Calculated properties

monoclinic BiSbTe₃ in C2/m, #12
functional: PBE+D3(BJ)
mean distance from Sb to its 6 nearest neighbours: 3.098 Å